{"formula": "non-crystalline Ga2O3", "case": "Ga atom (bonded to 4 O at 1.82 to 1.89 Å) (the 3rd highest in coupling of 4 such), pristine, quenched model 8", "xc": "r2SCAN with semicore states", "remark": "such values missed their lab check; a learned potential made the glass; the sign means little, as η is near 1", "NQCC C_Q for Ga-71 [MHz]": 13.4}
{"formula": "amorphous oxide of Ga and Zn in the atomic ratio 2:1", "case": "Ga atom (bonded to 4 O at 1.82 to 1.88 Å), pristine, quenched model 7", "xc": "LAK on r2SCAN geometries", "remark": "such values missed their lab check; a learned potential made the glass", "NQCC C_Q for Ga-71 [MHz]": 13.6}